{"formula": "H_i near the a-HfO2/a-InGaZnO4 interface", "case": "distance to interface 2 = 5.4 Å, in a-InGaZnO4, CN(O) = 1 at q = +1, CN(O) = 1 at q = -1", "xc": "TASK", "remark": "one site in one model; one charge is only metastable; the glass itself may hold the carrier; the H stays a proton, with its electrons on the stack's own atoms; its depth differs with its charge; the same calculation in HSE06 missed its lab check", "thermodynamic transition level ε(+1/-1) relative to the valence band maximum of amorphous InGaZnO4 [eV]": 2.71}
{"formula": "model 2 of the a-SiO2/a-InGaZnO4 interface with a nearby O vacancy and added H", "case": "depth in a-InGaZnO4 = 6.4 Å, relative to interface 2", "xc": "HSE06", "remark": "one site in one model; one charge is only metastable; the glass itself may hold the carrier; the passivant doesn't stay bonded at the defect; includes a wider rearrangement of the stack; this method missed its lab check", "thermodynamic transition level ε(+3/+1) relative to the valence band maximum of amorphous InGaZnO4 [eV]": 3.13}
{"formula": "missing gallium atom near the interface of amorphous Al2O3 grown on amorphous InGaZnO4", "case": "depth in a-InGaZnO4 = 0.4 Å, relative to interface 1", "xc": "r²SCAN", "remark": "one site in one model; the glass itself may hold the carrier; includes a wider rearrangement of the stack; the same calculation in HSE06 missed its lab check", "thermodynamic transition level ε(+1/-1) relative to the valence band maximum of amorphous InGaZnO4 [eV]": 1.09, "thermodynamic transition level ε(+1/-3) relative to the valence band maximum of amorphous InGaZnO4 [eV]": 1.06, "thermodynamic transition level ε(-1/-3) relative to the valence band maximum of amorphous InGaZnO4 [eV]": 1.02}